First-principles data

Li4AgCl5 (I4/mmm), Se substituting for Cl (next to 1 Ag and 5 Li), 20% Se by DFT (r2SCAN) (remark: doubtful) → net spin magnetization integrated over the cell 0.315 Bohr magnetons, maximum local spin moment 0.168 Bohr magnetons
orthorhombic PtLaSi₃ (No. 42) by DFT-PBE → lattice constant a 6.191 Å, b-axis lattice constant 6.183 Å, unit-cell parameter c 9.676 Å, crystal density 7.500 g cm⁻³, mean nearest-neighbour distance 2.588 Å, average distance from La to its 17 nearest neighbors 3.303 Å
tetragonal Ga₃InAs₄ (No. 115), point defect Ga_{As} (q = 0) (next to 2 Ga and 2 In), 32 atoms per supercell by DFT (LDA) → calculated HOMO-LUMO gap 0.000 eV
TiSe2, Hf substituting for Ti in a sheet, 1 in 12 by MACE-MPA-0 (machine-learned potential) → substitutional energy -0.63 eV
rhombohedral Nb₂LiNaO₆ (No. 146), point defect Na_{Li} (q = 0), 40-atom supercell, elemental reference states by DFT-PBE → energy of formation 0.37 eV
In4GaSb5 (Cm) by PET-MAD-S 1.6 (machine-learned potential) → ΘD (elastic) 205.6 K
CdSnS3 (R-3) by DFT-PBE → elastic modulus C13 34.22 GPa, elastic modulus C33 79.97 GPa, elastic modulus C44 4.70 GPa, Poisson's ratio from the Hill-averaged bulk and shear moduli 0.411, polycrystalline longitudinal sound velocity 3.978 km/s, aggregate shear-wave velocity VS 1.543 km/s
trigonal Al₂GaNi₂ (No. 156), (112̄0) facet, film 8.0 angstroms in thickness by DFT (LDA) → calculated band gap Eg 0.00 eV
monoclinic SnSi₅Ge₆ (No. 8), point defect V_{Si} (q = 0) (site 2 of 5), 36-atom supercell, elemental reference states by DFT-PBEsol → energy of formation 2.64 eV
MnP (manganese phosphide), (100) thin film, ~8 Å thick by hybrid DFT (HSE06) → magnetization M 1.52 μB per atom
HfSiO4 (I41/amd), (110) surface, 9.4 Å film by HSE06@PBE → electron affinity χ 2.97 eV
C, N substituting for C in a sheet, 1 in 32 by TPSS (remark: doubtful: the moment doesn't fit the electron count, so bands are partly filled on this k-mesh) → calculated HOMO-LUMO gap 0.000 eV
hexagonal MoTaS₄ (No. 187) by r2SCAN+rVV10 → density of electronic states g(E) within roughly 0.4 eV on either side of the Fermi level 0.315 states/eV per atom
orthorhombic WNb (No. 65) by DFT-PBEsol → mean atomic volume 16.4 A^3/atom
CdZnCl4 (P2/m), sheet, 2 layers by PBE+D3(BJ) → electron affinity χ 3.93 eV
rhombohedral VZrC₂ (No. 166), (101̄0) facet, film 3.6 angstroms in thickness by DFT (r2SCAN) → calculated band gap Eg 0.00 eV